Simulation summary

crystal; functional; remark; result
film of NbSe₂ (0001) on TiSe₂ (0001); r²SCAN+rVV10; -; "ideal work of separation 0.375 J/m2; shortest film–substrate distance 3.55 Å; Φ(film) − Φ(substrate) 0.342 eV"
Fm-3m CaF2(110) on R-3 Y6WO12(01-12); r²SCAN+rVV10; -; "ideal work of separation 1.56 J/m2; shortest film–substrate distance 2.24 Å; interface dipole potential 0.726 eV"
Fm-3m Rh(111) on Pm-3m Cu3Au(111); r²SCAN+rVV10; -; "ideal work of separation 4.05 J/m2; shortest film–substrate distance 2.62 Å; Φ(film) − Φ(substrate) 0.265 eV"
film of Ti (0001) on CaI₂ (0001); r²SCAN+rVV10; this method failed a lab check: work of separation; ideal work of separation 0.568 J/m2
film of TaC (100) on DyH₂ (111); r²SCAN+rVV10; -; "ideal work of separation 2.21 J/m2; shortest film–substrate distance 1.99 Å; Φ(film) − Φ(substrate) 0.712 eV"
film of InVO₄ (010) on WS₂ (0001); r²SCAN+rVV10; -; "ideal work of separation 0.255 J/m2; shortest film–substrate distance 3.01 Å; interface dipole potential 0.232 eV"
film of LaRu₂ (100) on cubic ZnS (100), fit 2; r²SCAN+rVV10; this method failed a lab check: work of separation; ideal work of separation 2.57 J/m2
film of ScB₂ (101̄1) on Ti₂AlC (0001); r²SCAN+rVV10; -; "ideal work of separation 3.66 J/m2; shortest film–substrate distance 2.22 Å; Φ(film) − Φ(substrate) -1.01 eV"